Within rev-vdW-DF2, the elementary step CH2CHCHC* → CHCHCHC* + H* on the Al/Cu-terminated θ-CuAl2(101) surface is found to have a TS C···H distance (bond cleavage) of 1.69 angstrom, an imaginary frequency of the transition state (magnitude, rigid slab) of 982 1/cm, a net Bader charge of the adsorbate at the transition state of -3.06 e and a zero-point vibrational energy correction to the forward reaction barrier of -0.17 eV.
Within ωB97M-V//ωB97X-D3(BJ), the gas-phase protonolysis MoOCl3 + (CH3)3CNH2 → MoO((CH3)3CNH)Cl2 + HCl (remark: this method missed its lab check on transition metals' reaction enthalpies) is found to have a reaction enthalpy ΔHr (298 K) of 0.5 kJ/mol, a Gibbs free energy of reaction at 100 °C and 1 bar of 14.6 kJ/mol, a Gibbs free energy of reaction at 200 °C and 1 bar of 18.6 kJ/mol, a Gibbs free energy of reaction at 300 °C and 1 bar of 22.5 kJ/mol and a Gibbs free energy of reaction at 400 °C and 1 bar of 26.3 kJ/mol.
A Mn-on-Ti substitution in rutile (titanium dioxide) (charge 0, spin 3/2, about D2h symmetry) was studied in DD-PBE0 on HSE06 geometries, where its spin population summed over all Mn atoms equals 2.83 electrons, its spin population summed over all O atoms equals 0.11 electrons and its spin population summed over all Ti atoms equals 0.06 electrons.
The reaction CH3* + H* → CH4(g) (recombinative desorption) at two bonded surface atoms (Ga-CH3 and Bi-H) on otherwise uncovered (110) surface of GaAs (surface supercell of 1.35 nm²) was studied in r2SCAN+rVV10, where its Bader charge on the reacting Bi atom in the transition state equals -0.10 e, its Bader charge on the reacting Ga atom in the transition state equals 0.80 e, its Bader charge on the reacting H atom in the transition state equals -0.10 e and its Bader charge on the reacting C atom in the transition state equals -0.37 e.
A Ti-on-Ga substitution in zincblende gallium phosphide (space group #216) (μ_tot(q = 0) = 1 μB, μ_tot(q = -1) = 2 μB) was studied in HSE (remark: such values missed their lab check), where its emission linewidth at 0 K for electron capture by the 0 charge state equals 0.13 eV and its PL band width W(0 K) for hole capture by the -1 state equals 0.13 eV.
Within r²SCAN, Mg migration by the vacancy mechanism in Ni2Al3 (space group P-3m1) (starting from Mg on Ni's site and a vacancy of Ni, whose lowest pair has Mg moved to Al's site, rich limits set by the pure elements or spontaneous vacancies, ignoring other compounds) (remark: this method missed its lab check; an upper bound; diffusion in real samples may be far faster) is found to have a diffusion activation energy at the equilibrium vacancy concentration under Ni-rich conditions of 4.03 eV and a diffusion activation energy at the equilibrium vacancy concentration under Al-rich conditions of 2.43 eV.
An O atom (neighbours Ga at 1.88 Å (which has 4 O), Ga at 1.90 Å (5 O), In at 2.41 Å (6 O), In at 2.43 Å (5 O); 2.47 Å from the defect) at interstitial H (charge -1; as H on metal; nearest metals In at 1.8 Å, Ga at 1.9 Å, Ga at 2.3 Å, In at 2.6 Å and Ga at 3.7 Å) in amorphous 3:2:1 indium-gallium-zinc oxide was studied in HSE06 ΔSCF on r2SCAN geometries (remark: not checked against measurements; a learned potential made the glass; usually not the lowest form at this charge; includes a lasting rearrangement of the glass; without the cell's charged background, about 0.2 eV higher per unit of positive charge), where its O 1s core-level binding energy shift relative to the O average in the defect-free film equals 0.17 eV.
An ordered monolayer of the thiol C11H22S (R-SH → RS* + H*, R = undec-10-enyl, H* on a surface anion) on adsorbate-free AlN(10-10) was studied in r2SCAN+rVV10 on rev-vdW-DF2 geometries (remark: this kind of calculation missed its lab check), where its surface coverage that minimizes the energy per molecule (out of 2.59, 3.24 and 4.32) equals 3.24 molecules/nm².
AlMeCl2 adsorbed on bare monoclinic HfO2(-111) (coverage 0.76 × 10¹⁴ cm⁻², molecular state) was studied in rev-vdW-DF2//r2SCAN+rVV10 (remark: not checked against measurements; counts from the monomer, though the vapour can be largely dimers), where its adsorption energy (negative if bound) equals -3.01 eV.
the reaction CH3CH(CH3)OH* → CH3C(CH3)OH* + H* on Ru(0001) precovered with 1.3 COD per nm² (1.59 nm² cell, cod: 1,5-cyclooctadiene) was studied in harmonic transition-state theory on r2SCAN+rVV10//rev-vdW-DF2 (remark: the same calculation in rev-vdW-DF2 missed its lab check on clean surfaces' barriers; any barrier to entering the layer is left out; may be too fast, as any rise to the separated fragments isn't counted), where its log10(reaction probability per collision from the gas) at 300 °C, site blocking by the layer ignored equals -2.4.
the aqueous half-reaction [As(C6H4O2)(OH)4]⁻ + 2 H⁺ + 2 e⁻ ⇌ [AsO(C6H4O2)]⁻ + 3 H2O (ligand, in any protonation state: catecholate) was studied in DLPNO-CCSD(T)/CBS//B3LYP-D4 plus ωB97M-V/SMD solvation with no outer waters (remark: the same calculation in ωB97M-V/SMD missed its lab check; the method's mean absolute error on like measurements is 0.29 V), where its E° vs SHE equals 0.72 V.
Within r²SCAN, an extra O atom in amorphous Ti42C17N41 (mean over cells, without zero-point energy) (remark: not checked against measurements; a most stable site has a host atom moved to another place, and a lower one may have been missed; an unconverged hop may be higher; a cell of the glass isn't fully settled; the settled glass's own saddles weren't calculated, which makes the barrier unsure; for H in metallic glasses such barriers are mostly above the measured ones; a learned potential made the glass) is found to have a diffusion activation energy of 3.40 eV.
Within rev-vdW-DF2, the band of the S-H stretch of weakly hydrogen-bonded SH bonded to Ge (mixed with the S-H stretch of SH bonded to Ge; one mode per cell) at the reacting site before the step S-H* + Hf(NMe2)4 → S-Hf(NMe2)3* + HNMe2 on germanium (100)-(2×1) surface with one SH group and one hydrogen atom per dimer and the groups lined up on one side of the row (simulation cell of 1.3 nm²) (remark: not checked against measurements) is found to have an integrated IR absorption intensity per cell, polarised along the surface normal of 0.3 km/mol.
Within rev-vdW-DF2//r2SCAN+rVV10, the reaction Br(g) → Br(surface) on molybdenum (100) surface, bare before adsorption, with 7.6 × 10¹⁴ Br atoms/cm² adsorbed (cell area 0.79 nm²) (remark: r2SCAN+rVV10 missed its lab check; r2SCAN+rVV10's magnetism here may be an artefact) is found to have an average reaction energy from zero to this coverage of -4.01 eV.
Within LAK on r2SCAN geometries, an O atom (bonded to 2 In and 1 Ga; 2.63 Å from the defect) at an O vacancy (charge +2; the missing O was bonded to 1 In and 2 Ga; nearest metals Ga at 1.8 Å, In at 2.1 Å, Ga at 2.6 Å, Ga at 3.2 Å and In at 3.3 Å) in amorphous In-Ga oxide (In:Ga = 1:2) (remark: such values missed their lab check; a learned potential made the glass; includes a lasting rearrangement of the glass) is found to have a ¹⁷O C_Q of 4.13 MHz.
Within r2SCAN molecular dynamics, the recoil ejection of TiO from the surface of TiN(100) slab, bare before N was replaced by 2 O at 1.4 per nm² (one trajectory at a recoil energy of 12.45 eV, collective outward-normal kick to TiO including bridging ligands, 4 Ti-N and 4 O-Ti surface bonds, Ti 2.24 Å below the highest atom, 0.71 nm² cell, 0 K) is found to have a F_restoring on TiO at t = 110.07 fs of 0.85 eV/Å, a F_restoring on TiO at t = 145.52 fs of 0.63 eV/Å and a F_restoring on TiO at t = 192.21 fs of 0.40 eV/Å.
Within HSE, Si on Hf's site next to W on Hf's site in HfZrO4 (space group Pc) (polar orthorhombic phase, Hf and Zr in alternate (001) planes, charge -1, spin 3/2, about C1 symmetry, nucleus: Zr with 7 O at 2.06 to 2.30 Å, 3.34 Å from the atom with the most spin) (remark: not checked against measurements) is found to have a quadrupole interaction constant eQV_zz/h for zirconium-91 of 29.5 MHz and a nuclear quadrupole coupling asymmetry η of 0.61.
Within ωB97M-V/C-PCM//B3LYP-D4 with no outer waters, the aqueous equilibrium [VO(H2O)5]²⁺ + C2H4NO2⁻ ⇌ [VO(C2H4NO2)(H2O)3]⁺ + 2 H2O (ligand, in any protonation state: glycinate) (remark: the same calculation in ωB97M-V/SMD missed its lab check) is found to have a log10 of the association constant at 25 °C of 26.5.
A C atom (in C12H33N4Zr; bonded to 3 H and C; C-C 1.51 Å) of reacted Zr(NEtMe)4 (turned into C12H33N4Zr (with H from the slab, on O)) on β-Si3N4 (0001) with surface densities of 6.0 nm⁻² for OH and 6.0 nm⁻² for NH (at a coverage of 0.67/nm²) was studied in r2SCAN+rVV10 (remark: the surface is metastable, as it has a lower form; other products may be lower), where its C-H bond distance equals 1.09 angstrom and its z coordinate relative to the highest non-hydrogen atom of the slab without adsorbate equals 3.9 angstrom.
the gas-phase protolysis TiH(CH3)Cp2 + H2 → TiH2Cp2 + CH4 was studied in transition-state theory with Eckart tunneling on PBE0-D3(BJ)//ωB97X-D3(BJ) (remark: the same calculation in ωB97M-V missed its lab check on rates; part of the path wasn't followed, so the barrier may be higher), where its common logarithm of the high-pressure limiting rate coefficient in cm³ molecule⁻¹ s⁻¹ at 100 °C equals -16.7, its common logarithm of the high-pressure limiting rate coefficient in cm³ molecule⁻¹ s⁻¹ at 200 °C equals -16.1, its common logarithm of the high-pressure limiting rate coefficient in cm³ molecule⁻¹ s⁻¹ at 300 °C equals -15.6 and its common logarithm of the high-pressure limiting rate coefficient in cm³ molecule⁻¹ s⁻¹ at 400 °C equals -15.3.
Within PBEsol on HSE06 geometries, substitutional O neighboring substitutional Mg in diamond (carbon) (charge +2, spin 1, about C3v symmetry, nucleus: C with 3 C at 1.48 to 1.49 Å and 1 Mg at 1.87 Å, with the most spin, mean of 3 alike) is found to have a carbon-13 contact hyperfine coupling of 16.9 MHz, an axial component b of the carbon-13 hyperfine tensor (A∥ = a + 2b) of 20.6 MHz and a Voronoi atomic spin population ρ of 0.337 electrons.
Within LAK on r2SCAN+rVV10 geometries, γ-InSe (R3m) with 6.25 at.% of the In sublattice occupied by Zn (1.1×10^21 cm^-3) (bulk van der Waals crystal, ordered neutral dopants on the site next to 3 Se and 1 In in the layer's lower half along z, lattice fixed at undoped-host r2SCAN+rVV10 values, 3m site, without spin-orbit coupling) (remark: the same calculation in HSE06 missed its lab check; another form is close in energy, and other methods may prefer it) is found to have a m*_opt along c (rigid-band model of the undoped host at the same hole density) of 0.335 mₑ and an optical effective mass perpendicular to the c axis of the undoped host in the rigid-band approximation at the same hole concentration of 1.39 mₑ.
the second transition state in the aqueous oxidation of the Ge-Ge bond of Ge(GeH3)(OH)F-GeH3 (a cluster model of germanium) by HO2⁻ (3 further explicit waters, etchant at 1 mol/L, multistep oxidation; at this point: Ge-O forms, Ge-Ge breaks and O-O breaks) was studied in B3LYP-D4/C-PCM, where its length of the Ge–Ge bond to the leaving group equals 2.609 angstrom and its magnitude of the imaginary wavenumber equals 499 1/cm.
Within harmonic transition-state theory on optB88-vdW//rev-vdW-DF2, the reaction CH2CN* → CHCN* + H* on Ni/Si-terminated NiSi(010) (axes b < a < c) (remark: the same calculation in rev-vdW-DF2 missed its lab check on barriers) is found to have a log10 of the forward rate constant in s⁻¹ at 200 °C of 2.2, a log10 of the forward rate constant in s⁻¹ at 300 °C of 4.3, a log10 of the forward rate constant in s⁻¹ at 400 °C of 5.8 and a log10 of the reverse rate coefficient in s⁻¹ per surface site at 300 °C, for unit coverages of the reacting species of 6.0.